[a mean-field microkinetic model on RPBE//rev-vdW-DF2 (worse than guessing on published processes)] thermal ALD of NiSi2 on Si-terminated NiSi2(111) using Ni(CH2CHCH2)2, SiHCl3 and H2 in sequence, doses: 10 Pa for 2 s then 100 Pa for 10 s then 100 Pa for 10 s, with 5 s purges (remark: this model missed its lab check; growth from the precursor alone may be false; the model has no sink for the precursor's carbon, so any that stays limits growth; saturation is unsure, as dense layers rebuild the surface; no growth of NiSi2; that may be false, as this functional puts deposition too far uphill): net growth per cycle of nickel at a deposition temperature of 100 °C = 0.0057 atoms/nm², net growth per cycle of silicon at a deposition temperature of 100 °C = 0.00 atoms/nm²
[a mean-field microkinetic model on rev-vdW-DF2 (worse than guessing on published processes)] thermal Ni(CH2CHCH2)Cp/HI/H2 ALD of Ni on Ni(111), doses: 10 Pa for 2 s then 100 Pa for 10 s then 100 Pa for 10 s, with 5 s purges (remark: this model missed its lab check; the model has no sink for the precursor's carbon, so any that stays limits growth; by-products leave only because the model's crowding weakens their binding; self-limited growth, with solid C favoured): net growth per cycle of nickel at a deposition temperature of 200 °C = 0.15 atoms/nm²
[a mean-field microkinetic model on r²SCAN+rVV10//rev-vdW-DF2 (worse than guessing on published processes)] thermal ALD of NiSi onto the (111) surface of NiSi, Ni/Si-terminated, from bis(ethylcyclopentadienyl)nickel(II) and then SiH2I2, doses: 10 Pa for 2 s then 100 Pa for 10 s, with 5 s purges (remark: this model missed its lab check; growth from the precursor alone may be false; the model has no sink for the precursor's carbon, so any that stays limits growth; some by-products' volatility is assumed; no growth of NiSi; that may be false, as this functional puts deposition too far uphill): net growth per cycle of nickel at a deposition temperature of 100 °C = 0.00 atoms/nm², net growth per cycle of silicon at a deposition temperature of 100 °C = 0.00 atoms/nm²